Q: What does r²SCAN with HSE06's shift give for melt-quenched amorphous Sb0.34Te0.36Se0.3 (remark: a learned potential made the glass; this method failed a lab check: Tauc gap, between like materials)?
A: The calculated optical band gap (Tauc) is 0.771 eV.

Task: estimate the r²SCAN with HSE06's shift result for melt-quenched amorphous HfAlSiOxNy (Hf:Al:Si = 75:13:12, O:N = 84:16) (remark: a learned potential made the glass).
Answer: calculated optical band gap (Tauc) 4.41 eV and refractive index (633 nm) 2.098

Q: What does r²SCAN give for melt-quenched amorphous Fe0.56B0.25P0.19 (remark: a learned potential made the glass)?
A: The ρ is 6.384 g/cm³, the mean coordination number ⟨r⟩ is 10.7, the mean bond distance is 2.377 Å and the formation energy E_f is -0.0558 eV atom⁻¹.

Q: What does r²SCAN with HSE06's shift give for melt-quenched amorphous Sn0.66Ga0.19Mg0.08W0.07O1.895 (remark: a learned potential made the glass)?
A: The calculated optical band gap (Tauc) is 2.94 eV and the refractive index (633 nm) is 2.036.

Q: What does r²SCAN give for amorphous Hf54Zr46 oxide (remark: a learned potential made the glass)?
A: The static dielectric constant is 20.3.

Q: What does r²SCAN+rVV10 give for melt-quenched amorphous Ge0.18As0.23Se0.59 (remark: a learned potential made the glass)?
A: The ρ is 4.286 g/cm³, the tensile modulus is 15.4 GPa, the mean coordination number ⟨r⟩ is 2.59, the mean bond distance is 2.409 Å and the formation energy E_f is -0.123 eV atom⁻¹.

Q: What does r²SCAN with HSE06's shift give for melt-quenched amorphous Si0.6O0.07H0.33 (density 2.113 g/cm³) (remark: a learned potential made the glass; this method failed a lab check: refractive index)?
A: The refractive index (633 nm) is 3.348.

Task: estimate the r²SCAN with HSE06's shift result for melt-quenched amorphous Sn0.54Ga0.22In0.15Zn0.09O1.725 (remark: a learned potential made the glass).
Answer: refractive index (633 nm) 2.058

Q: What does r²SCAN with HSE06's shift give for melt-quenched amorphous Hf0.51Al0.34La0.15O1.755 (remark: a learned potential made the glass)?
A: The calculated optical band gap (Tauc) is 5.74 eV and the refractive index (633 nm) is 1.970.

Task: estimate the r²SCAN+rVV10 result for melt-quenched amorphous Sn0.43Zn0.35Mg0.22O1.43 (remark: a learned potential made the glass).
Answer: ρ 5.772 g/cm³, tensile modulus 124 GPa, mean number of nearest neighbours around a cation 5.16, mean bond distance 2.042 Å and formation energy E_f -1.93 eV atom⁻¹

Q: What does r²SCAN with HSE06's shift give for melt-quenched amorphous Hf0.85Nb0.1Al0.05O2.025 (remark: a learned potential made the glass)?
A: The calculated optical band gap (Tauc) is 4.47 eV and the refractive index (633 nm) is 2.081.

Q: What does r²SCAN give for melt-quenched amorphous As0.18Se0.82 (remark: a learned potential made the glass)?
A: The static dielectric constant is 9.63.

Task: estimate the r²SCAN with HSE06's shift result for melt-quenched amorphous As0.32Sb0.36Se0.32 (remark: a learned potential made the glass; this method failed a lab check: Tauc gap, between like materials).
Answer: calculated optical band gap (Tauc) 0.724 eV

Q: What does r²SCAN with HSE06's shift give for melt-quenched amorphous Ta0.93Zn0.07O2.395 (remark: a learned potential made the glass)?
A: The calculated optical band gap (Tauc) is 4.61 eV and the refractive index (633 nm) is 2.127.

Q: What does r²SCAN+rVV10 give for melt-quenched amorphous SiMgOxNy (Si:Mg = 58:42, O:N = 59:41) (remark: a learned potential made the glass)?
A: The ρ is 2.889 g/cm³, the tensile modulus is 145 GPa, the mean number of nearest neighbours around a cation is 4.28, the mean bond distance is 1.866 Å and the formation energy E_f is -2.17 eV atom⁻¹.

Q: What does r²SCAN with HSE06's shift give for melt-quenched amorphous Hf0.65Ti0.18La0.17O1.915 (remark: a learned potential made the glass)?
A: The calculated optical band gap (Tauc) is 4.64 eV and the refractive index (633 nm) is 2.099.

Q: What does r²SCAN+rVV10 give for amorphous Ta61Zr39 oxide (remark: a learned potential made the glass)?
A: The ρ is 6.822 g/cm³, the tensile modulus is 102 GPa, the mean number of nearest neighbours around a cation is 5.98, the mean bond distance is 2.035 Å and the formation energy E_f is -3.25 eV atom⁻¹.

Q: What does r²SCAN give for melt-quenched amorphous HfZrAlOxNy (Hf:Zr:Al = 58:30:12, O:N = 57:43) (remark: a learned potential made the glass)?
A: The static dielectric constant is 23.8.

Q: What does r²SCAN give for melt-quenched amorphous Nb0.45Ta0.33Hf0.22O2.39 (remark: a learned potential made the glass)?
A: The static dielectric constant is 20.3.

Q: What does r²SCAN with HSE06's shift give for melt-quenched amorphous Ge0.35Sb0.15Se0.5 (remark: a learned potential made the glass; this method failed a lab check: Tauc gap, between like materials)?
A: The calculated optical band gap (Tauc) is 0.698 eV.

Q: What does r²SCAN give for amorphous Zn50Ge30In20 oxide (remark: a learned potential made the glass)?
A: The static dielectric constant is 11.2.

Q: What does r²SCAN+rVV10 give for melt-quenched amorphous Si0.64Zn0.24P0.12O1.82 (remark: a learned potential made the glass)?
A: The ρ is 2.771 g/cm³, the tensile modulus is 63.1 GPa, the mean number of nearest neighbours around a cation is 3.98, the mean bond distance is 1.690 Å and the formation energy E_f is -2.64 eV atom⁻¹.

Q: What does r²SCAN+rVV10 give for amorphous Si58B21Ca21 oxynitride with 29% N (remark: a learned potential made the glass)?
A: The ρ is 2.636 g/cm³, the tensile modulus is 91.7 GPa, the mean number of nearest neighbours around a cation is 4.25, the mean bond distance is 1.862 Å and the formation energy E_f is -2.40 eV atom⁻¹.

Q: What does HSE give for melt-quenched amorphous Ge0.21Te0.174S0.616 (remark: a learned potential made the glass)?
A: The calculated band gap excluding tail states is 2.44 eV.

Q: What does r²SCAN give for melt-quenched amorphous Ge0.34Te0.25Se0.41 (remark: a learned potential made the glass)?
A: The static dielectric constant is 15.3.

Task: estimate the r²SCAN+D3 result for amorphous Ge40Si17Se38.3S4.7 (remark: a learned potential made the glass).
Answer: calculated band gap excluding tail states 1.38 eV

Q: What does r²SCAN give for melt-quenched amorphous Zr0.53La0.34Si0.13O1.83 (remark: a learned potential made the glass)?
A: The static dielectric constant is 21.2.

Q: What does r²SCAN with HSE06's shift give for amorphous Sn65Ga35 oxide (remark: a learned potential made the glass)?
A: The refractive index (633 nm) is 2.051.

Q: What does r²SCAN give for melt-quenched amorphous In0.76Zn0.24O1.38 (remark: a learned potential made the glass)?
A: The static dielectric constant is 15.6.

Q: What does r²SCAN with HSE06's shift give for melt-quenched amorphous Hf0.66Al0.18Y0.16O1.83 (remark: a learned potential made the glass)?
A: The calculated optical band gap (Tauc) is 5.55 eV and the refractive index (633 nm) is 2.034.

Task: estimate the r²SCAN+rVV10 result for melt-quenched amorphous ZrHfOxNy (Zr:Hf = 58:42, O:N = 58:42) (remark: a learned potential made the glass).
Answer: ρ 7.425 g/cm³, tensile modulus 160 GPa, mean number of nearest neighbours around a cation 6.03, mean bond distance 2.147 Å and formation energy E_f -2.81 eV atom⁻¹

Q: What does r²SCAN with HSE06's shift give for amorphous Al62Hf26Ti12 oxide (remark: a learned potential made the glass)?
A: The calculated optical band gap (Tauc) is 4.51 eV and the refractive index (633 nm) is 1.898.